Task: estimate the transition-state theory on RPBE//r2SCAN+rVV10 result for the etch step (*O)2SiF2 + HCl(g) → (*O)SiClF2 + *OH (HCl breaking the Si-O back bond; once the site has reacted with 2 HF) on bare α-quartz SiO2(0001), closed by siloxane bridges (1.44 nm² cell) (remark: r2SCAN+rVV10 missed its lab check on barriers).
Answer: log10 of the rate of crossing the barrier in s⁻¹ (from the gas at 1 Torr, per free site, 25 °C) -22.4, log10 of the rate of crossing the barrier in s⁻¹ (from the gas at 1 Torr, per free site, 250 °C) -11.9 and log10 of the rate of crossing the barrier in s⁻¹ (from the gas at 1 Torr, per free site, 600 °C) -6.1